* tetragonal GaGe$_{2}$Sb (space group I$\bar{4}$2d): r²SCAN length of lattice vector a 5.917 Å, unit-cell edge length c 11.89 Å, ρ 5.371 g/cc, average nearest-neighbor distance 2.520 Å, shortest Sb–neighbor distance in the first coordination shell 2.671 Å, first-shell Sb bond distance (max.) 2.671 Å
* BaAgBSe3 (space group C2/m), at 6 GPa: HSE length of lattice vector a 11.30 Å, b-axis length 6.709 Å, unit-cell edge length c 8.051 Å, ρ 6.002 g/cc, average nearest-neighbor distance 2.241 Å, mean Ag-site bond distance (CN = 5) 2.801 Å
* In2GaN3 (space group P-3m1): r²SCAN length of lattice vector a 3.196 Å, unit-cell edge length c 7.856 Å, ρ 8.159 g/cc, average nearest-neighbor distance 2.239 Å, shortest N–neighbor distance in the first coordination shell 2.182 Å, first-shell N bond distance (max.) 2.313 Å
* rhombohedral ZrSHCl (space group R3m), +1.2% uniaxial strain parallel to [1$\bar{1}$00]: r2SCAN+D3(BJ) length of lattice vector a 3.525 Å, unit-cell edge length c 19.14 Å, ρ 3.892 g/cc, average nearest-neighbor distance 2.311 Å, shortest Cl–neighbor distance in the first coordination shell 2.631 Å, first-shell Cl bond distance (max.) 2.712 Å
* cubic RhSbSe (space group P2$_{1}$3): HSE length of lattice vector a 6.180 Å, ρ 8.544 g/cc, average nearest-neighbor distance 2.559 Å, mean Sb–neighbor distance (4 nearest neighbors) 2.600 Å; vs measured: a = 6.176 Å (pyrite type, 298 K, ordered), density = 8.56 g/cm³ (pyrite type, 298 K, ordered, X-ray density)
* tetragonal SrMo$_{2}$Si$_{2}$C (space group P4/mmm): r²SCAN length of lattice vector a 4.213 Å, unit-cell edge length c 5.594 Å, ρ 5.814 g/cc, average nearest-neighbor distance 2.362 Å, mean Si–neighbor distance (5 nearest neighbors) 2.590 Å
* cubic Hf$_{4}$Au$_{4}$InGa$_{3}$ (space group P$\bar{4}$3m): HSE length of lattice vector a 6.286 Å, ρ 12.20 g/cc, average nearest-neighbor distance 2.707 Å, shortest Ga–neighbor distance in the first coordination shell 2.708 Å, first-shell Ga bond distance (max.) 2.708 Å
* Sr2GeO4 (space group I4/mmm), +1.5% biaxial strain in the (001) plane: r²SCAN length of lattice vector a 3.898 Å, unit-cell edge length c 12.26 Å, ρ 5.562 g/cc, average nearest-neighbor distance 2.074 Å, shortest Ge–neighbor distance in the first coordination shell 1.884 Å, first-shell Ge bond distance (max.) 1.949 Å
* tetragonal LaY$_{3}$Ag$_{2}$ (space group P4/mmm): r²SCAN length of lattice vector a 3.625 Å, unit-cell edge length c 12.69 Å, ρ 6.185 g/cc, average nearest-neighbor distance 3.205 Å
* monoclinic PNO (space group Cc): r²SCAN length of lattice vector a 6.548 Å, b-axis length 6.566 Å, unit-cell edge length c 4.611 Å, ρ 2.699 g/cc, average nearest-neighbor distance 1.567 Å, lattice parameter β (conventional cell) 130.8 degrees
* monoclinic Mg$_{3}$CdS$_{3}$Se (space group Cm): r²SCAN length of lattice vector a 15.03 Å, b-axis length 4.111 Å, unit-cell edge length c 7.096 Å, ρ 3.092 g/cc, average nearest-neighbor distance 2.476 Å, lattice parameter β (conventional cell) 118.0 degrees
* orthorhombic NbV$_{3}$Ni$_{8}$ (space group Immm): r²SCAN length of lattice vector a 4.284 Å, b-axis length 7.661 Å, unit-cell edge length c 8.576 Å, ρ 8.440 g/cc, average nearest-neighbor distance 2.445 Å, shortest Nb–neighbor distance in the first coordination shell 2.490 Å
* NiAs-type SnCu (space group P63/mmc): r²SCAN length of lattice vector a 4.143 Å, unit-cell edge length c 5.004 Å, ρ 8.135 g/cc, average nearest-neighbor distance 2.601 Å; vs measured: a = 4.198, c = 5.096 Å (NiAs type)
* orthorhombic NbRuIrCo (space group Pmmm): r²SCAN length of lattice vector a 3.763 Å, b-axis length 3.793 Å, unit-cell edge length c 3.854 Å, ρ 13.44 g/cc, average nearest-neighbor distance 2.672 Å, shortest Nb–neighbor distance in the first coordination shell 2.672 Å
* hexagonal SrPt$_{2}$Zn$_{3}$ (space group P6/mmm): GGA-PBEsol length of lattice vector a 5.514 Å, unit-cell edge length c 4.088 Å, ρ 10.40 g/cc, average nearest-neighbor distance 2.689 Å
* Ti2Al (space group P63/mmc): r²SCAN length of lattice vector a 4.543 Å, unit-cell edge length c 5.521 Å, ρ 4.129 g/cc, average nearest-neighbor distance 2.669 Å